{"compound": "H2O2 adsorbed on a free monolayer of h-BN", "system": "coverage 0.74 per nm², intact", "method": "r²SCAN+rVV10", "length of the shortest O-H···N H-bond, measured from the adsorbate H atom to the acceptor [Å]": 2.17, "maximum change in O–H bond length upon adsorption [Å]": 0.006, "largest change in d(O–O) from the free to the adsorbed molecule [Å]": 0.000}
{"compound": "α-cristobalite SiO2(101) (4.9 single silanols per nm²) with adsorbed OCH3", "system": "intact molecule, surface coverage 0.61 nm^-2", "method": "r²SCAN+rVV10", "shortest O-H···O hydrogen bond length, from surface H to acceptor O [Å]": 1.76, "maximum change in C–H bond length upon adsorption [Å]": 0.007, "maximum change in C–O bond length upon adsorption [Å]": -0.004}
{"compound": "β-Si3N4(0001) with 6.0 F and 6.0 NH per nm² and adsorbed XeF2", "system": "intact molecule, surface coverage 0.67 nm^-2", "method": "r²SCAN+rVV10", "remark": "at best metastable, as a reacted form is lower in r2SCAN+rVV10", "N-H(surf)···F hydrogen bond length (shortest, H···F) [Å]": 2.14, "maximum change in Xe–F bond length upon adsorption [Å]": 0.034}
{"compound": "HBr on Ge(100)-(2×1) where every dimer carries one OH on one atom and one H on the other, the OH always on the same side of the row", "system": "intact molecule, surface coverage 0.78 nm^-2", "method": "r²SCAN+rVV10", "remark": "at best metastable, as a reacted form is lower in r2SCAN+rVV10", "O-H(surf)···Br hydrogen bond length (shortest, H···Br) [Å]": 2.56, "maximum change in Br–H bond length upon adsorption [Å]": 0.012}
{"compound": "adsorbed SO2 on the NH-terminated TiN(111) surface, with NH groups occupying all of the next N positions", "system": "intact molecule, surface coverage 1.08 nm^-2", "method": "r²SCAN+rVV10", "remark": "an idealized termination", "N-H(surf)···O hydrogen bond length (shortest, H···O) [Å]": 2.01, "maximum change in S–O bond length upon adsorption [Å]": 0.037}
{"compound": "HfCp(NMe2)3 adsorbed on Si(100)-(2×1), with one OH and one H on each dimer, and every OH on the same side of the row", "system": "intact molecule, surface coverage 0.85 nm^-2", "method": "r²SCAN+rVV10", "O-H(surf)···N hydrogen bond length (shortest, H···N) [Å]": 1.76, "maximum change in Hf–N bond length upon adsorption [Å]": 0.051, "maximum change in Hf–C bond length upon adsorption [Å]": -0.046, "maximum change in C–N bond length upon adsorption [Å]": 0.019}
{"compound": "SiMe3(NMe2) adsorbed on 4H-SiC(0001), with one OH on each top Si atom", "system": "intact molecule, surface coverage 1.02 nm^-2", "method": "r²SCAN+rVV10", "remark": "an idealized termination", "O-H(surf)···N hydrogen bond length (shortest, H···N) [Å]": 1.98, "maximum change in Si–N bond length upon adsorption [Å]": 0.027, "maximum change in C–N bond length upon adsorption [Å]": 0.013, "maximum change in Si–C bond length upon adsorption [Å]": -0.010}
{"compound": "SiMe2Cl2 adsorbed on hydroxylated α-Al2O3(0001), with 15.3 bridging OH per nm²", "system": "intact molecule, surface coverage 0.73 nm^-2", "method": "r²SCAN+rVV10", "O-H(surf)···Cl hydrogen bond length (shortest, H···Cl) [Å]": 2.42, "maximum change in Si–Cl bond length upon adsorption [Å]": 0.023}